Simulation summary

SiH(NMe2)3 adsorbed on bare Cu2O(111), coverage 0.81 per nm², intact
functional: rev-vdW-DF2//r²SCAN+rVV10
remark: not checked against measurements; at best metastable, as a reacted form is lower in r2SCAN+rVV10
ΔE<sub>ads</sub> (negative means binding): -1.40 eV

a-SiO<sub>2</sub>, surface OH number density = 4.1 per nm², etch step (*O)2SiF(OH) + HF(g) + NH3(g) → (*O)SiF2(OH) + *OH + NH3(g) (HF breaking the Si-O back bond, with NH3 as the proton's relay), at a site where one Si atom starts bonded to F at 1.59, O at 1.59, O at 1.61, O at 1.63 Å, 1.45 nm² cell
functional: ωB97M-V//r²SCAN+rVV10 with a CCSD(T) cluster correction
remark: r2SCAN+rVV10 missed its lab check on barriers; a better way to the gas may need less; one patch of a glass that a learned potential made; one site of one small amorphous model; the reference surface relaxed to a lower form; the surface is metastable, as it has a lower form
overall barrier including desorption (largest rise from any state to a later one): 0.98 eV

amorphous InGaZnO<sub>4</sub>, O atom (bonded to 1 In and 2 Ga; 2.62 Å from the defect) at an O vacancy holding one H (charge +1; as H on metal; the missing O was bonded to 1 In, 1 Ga and 2 Zn; nearest metals Ga at 1.9 Å, In at 2.3 Å, Zn at 2.6 Å, Zn at 3.1 Å and In at 3.6 Å)
functional: r²SCAN
remark: not checked against measurements; a learned potential made the glass; includes a lasting rearrangement of the glass; without the cell's charged background, about 0.2 eV higher per unit of positive charge; with the core hole its sign may differ
initial-state O 1s core-level shift (CLS) from the mean O binding energy in the defect-free film: 0.42 eV
change in the atom's initial-state O 1s binding energy on introducing the defect: 0.17 eV

initially bare Mo(110), after adsorbing 10.7 F per nm², reaction HF(g) → F(surface) + 1/2 H2(g), 0.84 nm² cell
functional: rev-vdW-DF2//r²SCAN+rVV10
remark: r2SCAN+rVV10 missed its lab check
mean energy of reaction for building up this coverage from zero: -1.31 eV

a single Bi adatom on bare monoclinic HfO2(-111), unreacted with the surface
functional: HSE06+D3(BJ)//r²SCAN+rVV10
remark: the same calculation in r2SCAN+rVV10 missed its lab check
E<sub>bind</sub> vs. free atom (> 0 if bound): 1.17 eV

bixbyite yttrium(III) oxide, O self-interstitial, in its lowest form at each charge
functional: HSE06
remark: not checked against measurements
P<sub>min</sub> (q = 0), lowest principal value of the elastic dipole tensor P<sub>ij</sub> (P > 0 for expansion): 2.1 eV
intermediate principal elastic dipole component, charge 0 (sign convention: positive = expansive): 7.9 eV
maximum eigenvalue of the elastic dipole tensor P<sub>ij</sub> for q = 0 (positive = expansive): 11.7 eV

the reaction CH2NH2* → CH2NH* + H* on Ir(111)
functional: harmonic transition-state theory on rev-vdW-DF2
remark: this method missed its lab check on barriers
log10 of the forward rate coefficient in s⁻¹ at 200 °C: 1.9
log10 of the forward rate coefficient in s⁻¹ at 300 °C: 3.9
log10 of the forward rate coefficient in s⁻¹ at 400 °C: 5.3
log10 of the reverse rate constant in s⁻¹ at 300 °C, per site at unit coverages: 4.1

diamond cubic elemental silicon (No. 227), pair made of an interstitial C atom and a substitutional Pt impurity, charge -1, spin 1/2, about Cs symmetry, nucleus: Pt with 5 Si at 2.35 to 2.51 Å, part of the defect, 3.47 Å from the atom with the most spin
functional: DD-PBE0 on HSE06 geometries
atomic spin population (Voronoi partitioning): 0.004 electrons